a 3-atom Sn cluster on hydroxylated α-Al2O3(0001), with 15.3 bridging OH per nm², unreacted with the surface by rev-vdW-DF2 (remark: the same calculation in r2SCAN+rVV10 missed its lab check; may include a change of the surface itself; the flat form isn't level) → energy of the heaped or upright form less the flat-lying form -0.10 eV
ring-C6 adsorbed on Si-terminated Mo3Si(110), ring-C6: a ring of bare carbon atoms by optB88-vdW//rev-vdW-DF2 (remark: the same calculation in rev-vdW-DF2 missed its lab check) → formation energy (reference species: CH4(g), H2(g)) 11.30 eV
a-Si3N4 surface bearing 4.3 NH2 groups and 4.3 NH groups per nm², reaction [C2H3O2]* + Hf(OtBu)4 → OtBu* + [C2H3O2]Hf(OtBu)3 (Hf(OtBu)4 = tetrakis(tert-butoxo)hafnium) at a full inhibitor layer of acetic acid (bound by AcOH + NH2* → C2H3O2* + NH3; 4.3 per nm²), 1.16 nm² cell by rev-vdW-DF2//r2SCAN+rVV10 (remark: not checked against measurements; a higher saddle may lie on the way; crowded by its periodic images; from a constrained structure, not a true saddle; its edge-sharing tetrahedra may be unusually reactive; one patch of a glass that a learned potential made; the slab has a lower form) → activation barrier relative to the adsorbed state 2.80 eV
amorphous TiO2 with 4.1 OH/nm², reaction BuPO3H2* → BuPO3H2 at a full inhibitor layer of butylphosphonic acid (bound by BuPO3H2 + OH* → PC4H10O3* + H2O; 3.4 per nm²), 1.46 nm² cell by transition-state theory on optB88-vdW//r2SCAN+rVV10 (remark: r2SCAN+rVV10 missed its lab check on layers' densities and losses; one patch of a glass that a learned potential made; with estimated vibrations) → activation energy from the local Arrhenius slope for gaseous product desorption at 250 °C 1.64 eV, log10[k_des(product) (s⁻¹)] at 250 °C 3.9
amorphous oxide of In and Zn in the atomic ratio 1:3, O atom (bonded to 3 In and 1 Zn; 3.70 Å from the defect) at an O vacancy (charge +2; the missing O was bonded to 1 In and 3 Zn; nearest metals Zn at 2.0 Å, Zn at 2.3 Å, In at 2.6 Å, Zn at 2.7 Å and Zn at 3.3 Å) by r2SCAN meta-GGA (remark: such values missed their lab check; a learned potential made the glass) → nuclear quadrupole coupling constant C_Q of ¹⁷O 2.56 MHz, η (EFG) 0.39
baddeleyite-type hafnium oxide, titanium substituting for hafnium next to interstitial oxygen (Ti_Hf–O_i), charge +2, C1 symmetry by PBEsol at r2SCAN's lattice → interatomic distance d_O–O from the defect O, averaged over 2 adjacent O atoms 1.470 Å
the gas-phase dissociative electron attachment e⁻ + SiF2(NHMe) → SiF2 + NHMe⁻ by PBE0-D3(BJ)//ωB97X-D3(BJ) (remark: not checked against measurements) → thermodynamic energy threshold E_thr at 0 K 2.09 eV
HfCl4/α-cristobalite SiO2(101) with 4.9 OCH3 nm⁻², coverage 0.61 per nm², intact by r2SCAN+rVV10 (remark: distant slab atoms move, so it may depend on the cell's size) → deformation energy of the surface 0.61 eV, ΔE_def of the adsorbate 1.04 eV, adsorbate-slab interaction energy, excluding deformation energies -2.72 eV, E_ads,nl (nonlocal dispersion part of the adsorption energy) -0.60 eV, ΔZPE_ads 0.02 eV, ω_max of the adsorbate (harmonic) 365 1/cm
clean (110) surface of nickel, removal of one surface atom as Ni(g), 0.68 nm² cell by rev-vdW-DF2//r2SCAN+rVV10 (remark: not checked against measurements; an upper bound; its electronic state is in doubt) → E_removal (easiest site found, any ligands from the surface) 5.25 eV
a parallel bilayer of SnS2 on GaS in AbbA CaB stacking, sites lettered from the bottom, anions in capitals, strained to a common lattice by HSE06-D3(BJ) on r2SCAN+rVV10 geometries (remark: not checked against measurements; sensitive to the layer spacing, which this method didn't relax) → stacking energy ΔE referenced to AbbA BcA 2.72 meV per unit cell
contact between two (001) faces of CoSi in the B20 structure with 15.6 oxygen atoms per square nanometer in between, listed from the bottom up, close-packed rows parallel by RPBE (remark: the same calculation in r2SCAN missed its lab check; an idealized interface; the parted faces rebuild; a lower structure may exist) → W_sep (weakest cleavage plane) 0.68 J m-2
hydrogen-occupied oxygen vacancy (one H) in a-In-Ga-Zn-O, metal atomic ratio In:Ga:Zn = 5:1:6, Fermi level at the conduction band minimum, against ½O2 and ½H2 by DD-PBE0 (remark: a learned potential made the glass; not checked against measurements) → formation energy spread (1σ) over sites at charge +1 0.29 eV